CoNiCu2 (P-6m2), (11-20) surface, 6.2 Å film | DFT-PBEsol | average DOS within approximately ±0.2 eV of the Fermi level 1.029 states/eV per atom | degree of spin polarisation around E_F -62.83 % | largest local magnetic moment (spin contribution) 1.842 μB
CoAg₂Al₂ (R3m), (112̄0) surface plane, d_slab = 5.6 Å | DFT-r2SCAN | average DOS within approximately ±0.2 eV of the Fermi level 0.337 states/eV per atom | degree of spin polarisation around E_F -12.89 % | largest local magnetic moment (spin contribution) 1.936 μB
MnCoCdSi (P4mm) | DFT-PBEsol | average DOS within approximately ±0.2 eV of the Fermi level 0.386 states/eV per atom | average electron speed at the Fermi level 4.241 10⁵ m/s | degree of spin polarisation around E_F 1.98 % | largest local magnetic moment (spin contribution) 2.351 μB | G_VRH 78.83 GPa | Hill Young's modulus E_H 202.1 GPa
Au₂Sn (I4/mmm), (1 0 1) surface plane, d_slab = 17.0 Å | DFT-HSE06 | average DOS within approximately ±0.2 eV of the Fermi level 0.289 states/eV per atom
Ni8Ga2Sb (C2/m), (001) surface, 16.4 Å film | HSEsol | average DOS within approximately ±0.2 eV of the Fermi level 0.461 states/eV per atom
Nb₂Ru (P3̄m1) | WC | average DOS within approximately ±0.2 eV of the Fermi level 0.498 states/eV per atom
CrRh2 (P63/mmc), (0001) surface, 6.4 Å film | r2SCAN+rVV10 | average DOS within approximately ±0.2 eV of the Fermi level 0.659 states/eV per atom
YRhAl₄Ge₂ (R3̄m), (112̄0) surface plane, d_slab = 10.2 Å | DFT-HSE06 (remark: doubtful) | average DOS within approximately ±0.2 eV of the Fermi level 0.261 states/eV per atom
TiFe₂Al₅ (I4/mmm) | r2SCAN+rVV10 | average DOS within approximately ±0.2 eV of the Fermi level 0.483 states/eV per atom | degree of spin polarisation around E_F -47.25 % | largest local magnetic moment (spin contribution) 2.475 μB
Ni₃Ge₂ (R3̄m) | DFT-r2SCAN | average DOS within approximately ±0.2 eV of the Fermi level 0.567 states/eV per atom
CoAg (P3̄m1), (101̄0) surface plane, d_slab = 9.3 Å | DFT-r2SCAN | average DOS within approximately ±0.2 eV of the Fermi level 0.651 states/eV per atom | degree of spin polarisation around E_F -59.79 % | largest local magnetic moment (spin contribution) 2.100 μB
hafnium indium carbide (Hf₂InC) (R3m), (112̄0) surface plane, d_slab = 4.9 Å | DFT-r2SCAN | average DOS within approximately ±0.2 eV of the Fermi level 0.749 states/eV per atom
TiMo₂Al₂ (P4/mbm), (1 0 0) surface plane, d_slab = 13.5 Å | DFT-PBEsol | average DOS within approximately ±0.2 eV of the Fermi level 0.658 states/eV per atom
Ag₄Al (I4/m), (1 1 0) surface plane, d_slab = 9.0 Å | DFT-r2SCAN (remark: doubtful) | average DOS within approximately ±0.2 eV of the Fermi level 0.299 states/eV per atom
NiIn2 (Fddd), (010) surface, 4.7 Å film | r2SCAN+rVV10 | average DOS within approximately ±0.2 eV of the Fermi level 0.665 states/eV per atom
WMoGeSi₃ (Cmcm), (0 1 0) surface plane, d_slab = 7.9 Å | DFT-r2SCAN | average DOS within approximately ±0.2 eV of the Fermi level 0.395 states/eV per atom
LaCuRhGe₂ (I4̄m2), (1 0 0) surface plane, d_slab = 6.3 Å | HSE03 | average DOS within approximately ±0.2 eV of the Fermi level 0.458 states/eV per atom
Nb2W, (001) film, about 10 Å thick | DFT-PBEsol | average DOS within approximately ±0.2 eV of the Fermi level 1.321 states/eV per atom
Y₂Pd₂Al (P4/mbm), (1 0 1) surface plane, d_slab = 11.7 Å | optB88-vdW | average DOS within approximately ±0.2 eV of the Fermi level 0.662 states/eV per atom
V3Ru4Zn (R-3m), (11-20) surface, 4.2 Å film | HISS | average DOS within approximately ±0.2 eV of the Fermi level 0.484 states/eV per atom
Pt₃Ni₇ (Pmm2), (1 1 0) surface plane, d_slab = 8.4 Å | DFT-HSE06 (remark: doubtful: the cells may be in different spin or electronic states, so their differences needn't come from the stated change) | average DOS within approximately ±0.2 eV of the Fermi level 0.202 states/eV per atom | degree of spin polarisation around E_F -2.00 % | largest local magnetic moment (spin contribution) 1.404 μB
V₃Se₄ (C2/m), (0 1 0) surface plane, d_slab = 5.0 Å | DFT-PBEsol (remark: not the ground state) | average DOS within approximately ±0.2 eV of the Fermi level 0.629 states/eV per atom | degree of spin polarisation around E_F 23.45 % | largest local magnetic moment (spin contribution) 1.697 μB
Pd₂In (Pnma), (1 0 0) surface plane, d_slab = 11.3 Å | DFT-r2SCAN | average DOS within approximately ±0.2 eV of the Fermi level 0.388 states/eV per atom
Pd₆SiSb₂ (P6̄2m), (101̄0) surface plane, d_slab = 12.1 Å | DFT-HSE06 | average DOS within approximately ±0.2 eV of the Fermi level 0.125 states/eV per atom
SrMnSi (P4/nmm), (1 0 0) surface plane, d_slab = 5.9 Å | DFT-r2SCAN | average DOS within approximately ±0.2 eV of the Fermi level 0.588 states/eV per atom | degree of spin polarisation around E_F -3.63 % | largest local magnetic moment (spin contribution) 2.843 μB
TiRuO₄ (P2₁/c), (0 0 1) surface plane, d_slab = 4.9 Å | DFT (LDA) | average DOS within approximately ±0.2 eV of the Fermi level 0.430 states/eV per atom
NdRh2B2C (I4/mmm) | vdW-DF2 | average DOS within approximately ±0.2 eV of the Fermi level 0.977 states/eV per atom | degree of spin polarisation around E_F 69.79 % | largest local magnetic moment (spin contribution) 2.886 μB
B2 GdAl (Pm3̄m) | DFT-HSE06 | average DOS within approximately ±0.2 eV of the Fermi level 0.249 states/eV per atom | degree of spin polarisation around E_F 1.77 % | largest local magnetic moment (spin contribution) 6.934 μB
Co₃Zn (R3̄m), (101̄0) surface plane, d_slab = 6.5 Å | HSEsol | average DOS within approximately ±0.2 eV of the Fermi level 0.210 states/eV per atom | degree of spin polarisation around E_F 17.41 % | largest local magnetic moment (spin contribution) 2.228 μB
Hf₂TiNbN₄ (R3m), (112̄0) surface plane, d_slab = 7.8 Å | DFT-HSE06 | average DOS within approximately ±0.2 eV of the Fermi level 0.347 states/eV per atom
Ti₂VSi₃ (Amm2) | DFT-r2SCAN | average DOS within approximately ±0.2 eV of the Fermi level 0.558 states/eV per atom
La₃Zn₂Al (P4/mmm) | DFT-HSE06 | average DOS within approximately ±0.2 eV of the Fermi level 0.876 states/eV per atom